First-principles data

formula & space group & system & functional & remark & result \\
\hline
PdV6Sb & Pm-3 & Pt-on-Pd substitution, 1 of 4 replaced & DFT-r2SCAN & - & density of states N(E) averaged over approximately E_F ± 0.4 eV 1.053 states/eV per atom; spin polarisation near the Fermi level -0.04 %; maximum atom-resolved spin moment 0.439 Bohr magnetons \\
NpB2C & R-3m & S substituting for B, 1 in 12 & DFT-PBEsol & - & density of states N(E) averaged over approximately E_F ± 0.4 eV 1.317 states/eV per atom; spin polarisation near the Fermi level 67.59 %; total magnetization of the cell 19.05 Bohr magnetons; maximum atom-resolved spin moment 2.897 Bohr magnetons \\
Ba2SbSnP & P21/m & (100) surface, 14.7 Å film & DFT-HSE06 & - & ionization energy 3.00 eV \\
SnCo4Sc5 (110) surface & P4/mmm & 6.5 Å slab & HSE12s & - & calculated E_g 0.00 eV \\
Ru2TaMg (110) surface & Fm-3m & 4.4 Å slab & DFT (LDA) & - & workfunction 4.67 eV \\
CuScBaSe3 & P2_1/m & Br-on-Se substitution (next to 1 Cu and 2 Sc), 1 of 12 replaced & DFT-r2SCAN & doubtful & total magnetization of the cell 0.333 Bohr magnetons; maximum atom-resolved spin moment 0.084 Bohr magnetons \\
BiYO4 (010) surface & C2/c & 11.0 Å slab & DFT-HSE06 & - & E_surf 1.21 J m-2 \\
Ga2Ta3Zr (110) surface & Fmm2 & 8.9 Å slab & AM05 & - & density of states N(E) averaged over approximately E_F ± 0.2 eV 0.808 states/eV per atom \\
Zn4Ba4N & I4/mmm & - & r2SCAN+D4+SOC & - & density of states N(E) averaged over approximately E_F ± 0.4 eV 0.687 states/eV per atom \\
dirubidium manganese tetrachloride & I4/mmm & I-on-Cl substitution (next to 1 Mn), 1 of 16 replaced & DFT (LDA) & - & calculated largest energy gap near the Fermi level 1.867 eV; calculated energy gap between occupied and unoccupied states 1.867 eV \\
Al5FeRu4 (110) surface & P4/mmm & 4.2 Å slab & MACE-MPA-0 (machine-learned potential) & - & E_surf 2.08 J m-2 \\
CuNi2W (110) surface & P4/mmm & 5.6 Å slab & DFT (LDA) & - & E_surf 3.25 J m-2 \\
Ag2Al & P2/m & Li substituting for Ag (next to 10 Ag and 2 Al), 1 in 16 & MACE-MPA-0 (machine-learned potential) & - & substitution energy -0.64 eV \\
CaSrI4 & P2/m & sheet, 1-layer slab & r2SCAN+D3(BJ) & - & ionization energy 7.12 eV \\
Al3GaPSb3 (11-20) surface & R3m & 8.5 Å slab & DFT-PBEsol & - & E_surf 0.56 J m-2 \\
TaRb3S2Se2 & Fmm2 & neutral Xe in an interstitial position, vs. pure elements, 32 atoms/cell & DFT-r2SCAN & - & energy of formation 1.90 eV \\
Ni4AlGe & Pmc21 & - & r2SCAN+SOC & - & density of states N(E) averaged over approximately E_F ± 0.4 eV 0.511 states/eV per atom \\
Mg4IrNiIn2 & P-6m2 & Ag substituting for Mg (next to 3 In, 3 Ir, 4 Mg and 1 Ni), 1 in 16 & DFT-r2SCAN & - & lattice parameter a 4.535 angstrom; unit-cell parameter c 8.410 angstrom; average of the 11 shortest interatomic distances from the doping site 2.867 angstrom; relative change in volume per atom -0.844 % \\
LaOs2B2 & Fddd & neutral La-on-Os antisite, 30-atom cell, from the pure elements & DFT-HSE06 & doubtful: it includes the strain energy of another functional's geometry & energy of formation 1.67 eV \\
Cd8S3Se3Te2 & Pm & neutral H in an interstitial position, vs. pure elements, 32 atoms/cell & DFT-r2SCAN & doubtful: the cell, or its vacuum, may be too small for this result & energy of formation 1.79 eV \\
Al2Sc3As3Se3 & Pmm2 & - & DFT-r2SCAN & doubtful & direction-averaged hole mass m_h (harmonic mean) 1.258 m_0 \\
Zn2AgY3 (110) surface & P4/mmm & 5.0 Å slab & DFT-PBEsol & - & E_surf 1.20 J m-2 \\
Zn2Sn3CdO6 & Cm & neutral O interstitial, vs. pure elements, 24 atoms/cell & vdW-DF-cx & doubtful: it includes the strain energy of another functional's geometry & energy of formation -0.72 eV \\
Hg2SSe (110) surface & I-42d & 12.7 Å slab & DFT-HSE06 & - & CBM depth below vacuum 4.83 eV \\
CuAgBa2 & Pmc2_1 & La-on-Ba substitution (next to 4 Ag and 3 Cu), 1 of 16 replaced & DFT-r2SCAN & - & substitution energy 0.21 eV \\
Sn3Ge2SiN8 & R3m & C-on-N substitution (site 1 of 4), 1 of 32 replaced & DFT-r2SCAN & - & total magnetization of the cell 1 Bohr magnetons; maximum atom-resolved spin moment 0.306 Bohr magnetons \\
CdNa2BrCl3 & Amm2 & - & DFT-PBEsol & - & Hill shear modulus 10.34 GPa; VRH Young's modulus 26.03 GPa; largest normal-mode wavenumber at the simulation cell's Brillouin-zone center 211.5 cm⁻¹; mixing energy relative to Na2CdBr4 and Na2CdCl4 in the Cmmm structure -4.265 meV/atom; Voigt-Reuss-Hill Poisson ratio ν_VRH 0.259; aggregate compressional wave velocity V_P 3.146 km s⁻¹ \\
MoSc2Si2 (100) surface & P4/mbm & 13.3 Å slab & DFT-HSE06 & - & calculated E_g 0.00 eV \\
In3Te4 & R-3m & Au-on-In substitution (site 2 of 2), 1 of 12 replaced & PET-OMAD-S (machine-learned potential) & doubtful: it includes the strain energy of another functional's geometry & substitution energy 1.01 eV \\
Ru3Mo2Si3Ge2 & P2/m & neutral Mo vacancy, calculated in a cell of 30 atoms & DFT-PBEsol & doubtful: this method may have relaxed the cell to another structure than the given one & density of states N(E) averaged over approximately E_F ± 0.4 eV 0.544 states/eV per atom \\
GaFe4W2V & Pmmm & - & DFT-r2SCAN & doubtful & theoretical density 11.16 g/cm^3; mean nearest-neighbor separation 2.555 angstrom; lattice parameter a 2.984 angstrom; unit cell dimension b 4.221 angstrom; unit-cell parameter c 8.407 angstrom; V–neighbour distance averaged over the 8 closest atoms 2.555 angstrom \\
CuAl2-type In2Ag & - & Co-on-Ag substitution, 1 of 8 replaced & SG4 & doubtful: the k-mesh, or the interpolation on it, may be too coarse & density of states N(E) averaged over approximately E_F ± 0.4 eV 0.423 states/eV per atom \\